{"formula": "Dy2O2Te(102) on InSe(0001) (P-6m2)", "xc": "r2SCAN+rVV10 with HSE06 band edges", "remark": "4f levels left out", "valence-band offset (Dy2O2Te minus InSe) [eV]": 1.32, "conduction-band offset (Dy2O2Te minus InSe) [eV]": 1.88}
{"formula": "Ir(111)/thortveitite-structured Y2Si2O7(110)", "xc": "r2SCAN+rVV10 with HSE06 band edges", "ΦBn [eV]": 3.03}
{"formula": "Bi2Al4O9(100)/BaSnO3(110)", "xc": "r2SCAN+rVV10", "work per unit area to separate the interface into two free surfaces [J/m2]": 0.783, "shortest distance across the interface [Å]": 2.23, "interfacial dipole energy [eV]": -1.79}
{"formula": "P42/mnm NiF2(100) on F-43m GaP(110)", "xc": "r2SCAN+rVV10 with HSE06 band edges", "valence-band offset (NiF2 minus GaP) [eV]": -3.13, "conduction-band offset (NiF2 minus GaP) [eV]": 0.645}
{"formula": "monoclinic Sc5GeTe5", "sg": "C2/m, #12", "xc": "r2SCAN+rVV10", "density [g cm⁻³]": 5.39, "energy relative to competing phases [meV atom⁻¹]": 17, "cohesive energy (E_coh) [eV/atom]": 4.78, "electronic DOS g(EF) [per eV per atom]": 0.27}
{"formula": "InGaO3(11-20) on InP(100), fit 2", "xc": "r2SCAN+rVV10 with HSE06 band edges", "valence-band offset (InGaO3 minus InP) [eV]": -2.19, "conduction-band offset (InGaO3 minus InP) [eV]": -0.277}
{"formula": "1L-HfSSe/1L-ZrSSe", "xc": "r2SCAN+rVV10 with HSE06 band edges", "conduction-band offset (HfSSe minus ZrSSe) [eV]": 0.152}
{"formula": "cubic ZrO2(110)/InGaSb2(112) [zincblende (110)]", "xc": "r2SCAN+rVV10", "work per unit area to separate the interface into two free surfaces [J/m2]": 0.922, "shortest distance across the interface [Å]": 1.82, "interfacial dipole energy [eV]": -1.46}
{"formula": "YNiSb(100)/NaI(100)", "xc": "r2SCAN+rVV10", "work per unit area to separate the interface into two free surfaces [J/m2]": 0.903, "shortest distance across the interface [Å]": 2.79, "interfacial dipole energy [eV]": 1.25}
{"formula": "BaSe(100)/FeSe2(010)", "xc": "r2SCAN+rVV10", "work per unit area to separate the interface into two free surfaces [J/m2]": 0.564, "shortest distance across the interface [Å]": 3.16, "interfacial dipole energy [eV]": -1.30}
{"formula": "AlTi4N3(0001)/BiCuS2(001)", "xc": "r2SCAN+rVV10", "shortest distance across the interface [Å]": 2.32, "interfacial dipole energy [eV]": -0.0167}
{"formula": "Fm-3m GdSb(100) on Fm-3m PbS(100)", "xc": "r2SCAN+rVV10 with HSE06 band edges", "remark": "this method failed a lab check: a barrier's change between two metals on one substrate; 4f levels left out", "ΦBp [eV]": 0.900}
{"formula": "Fm-3m Th(111) on I-42d MgGeAs2(100)", "xc": "r2SCAN+rVV10", "shortest distance across the interface [Å]": 2.90, "interfacial dipole energy [eV]": -0.139}
{"formula": "amorphous SiO2/HfO2 with an oxide layer of 50% Lu and 50% Y", "xc": "DFT-r2SCAN", "remark": "a learned potential made the glass", "thickness increase [Å]": 2.51, "relative energy per cation (crystalline oxide = 0) [eV]": 0.069}
{"formula": "Sc5HfC4", "sg": "C2/m", "xc": "DFT-r2SCAN", "formation energy [eV/atom]": -0.68}
{"formula": "P63/mmc SrIn2P2(10-12) on Cmcm BaCu4S3(010), fit 2", "xc": "r2SCAN+rVV10", "work per unit area to separate the interface into two free surfaces [J/m2]": 1.03, "shortest distance across the interface [Å]": 2.23, "interfacial dipole energy [eV]": 1.70}
{"formula": "WTeSe on ZrS2", "xc": "r2SCAN+rVV10 with HSE06 band edges", "conduction-band offset (WTeSe minus ZrS2) [eV]": 1.00}
{"formula": "Ti4O5(001)/Cu(100), fit 2", "xc": "r2SCAN+rVV10", "work per unit area to separate the interface into two free surfaces [J/m2]": 2.00, "shortest distance across the interface [Å]": 2.31, "contact potential difference Φ(Ti4O5) − Φ(Cu) [eV]": -2.55}
{"formula": "Nb3B4(001)/Bi2Te3(0001)", "xc": "r2SCAN+rVV10", "remark": "this method failed a lab check: work of separation", "work per unit area to separate the interface into two free surfaces [J/m2]": 2.32}
{"formula": "Rh2P(110)/La2Hf2O7(110)", "xc": "r2SCAN+rVV10", "remark": "this method failed a lab check: work of separation", "work per unit area to separate the interface into two free surfaces [J/m2]": 0.888}
{"formula": "film of Sm on Cd2SeTe(001)", "xc": "DFT-r2SCAN", "interface energy per unit area [J/m2]": -2.83}
{"formula": "Fm-3m Pt(111) on P3121 AlAsO4(0001)", "xc": "r2SCAN+rVV10", "remark": "this method failed a lab check: work of separation", "work per unit area to separate the interface into two free surfaces [J/m2]": 0.844}
{"formula": "Cu(111)/Ca2Ge(100), fit 2", "xc": "r2SCAN+rVV10", "shortest distance across the interface [Å]": 2.45, "interfacial dipole energy [eV]": 2.93}
{"formula": "YSi3/a-HfO2 gate stack", "xc": "DFT-r2SCAN", "remark": "a learned potential made the glass", "work function Φ of the detached electrode [eV]": 3.21, "W_sep (unrelaxed) [J/m2]": 2.07}